Simulation summary

Within rev-vdW-DF2, a 3-atom Nb cluster on monolayer WS2 (lowest form found, unreacted with the surface) (remark: the same calculation in r2SCAN+rVV10 missed its lab check; the program warned about an electronic state; a cluster changed between flat and heaped in this method) is found to have an E_bind per atom, free-atom reference (positive = stable) of 4.44 eV.
adsorbed Sn cluster of size n = 2 on an isolated MoS₂ monolayer with a 1/16 fraction of S vacancies in its top S plane (lowest form found, unreacted with the surface) was studied in HSE06+D3(BJ)//r²SCAN+rVV10 (remark: the same calculation in r2SCAN+rVV10 missed its lab check; the flat form isn't level), where its E_bind per atom, free-atom reference (positive = stable) equals 3.58 eV.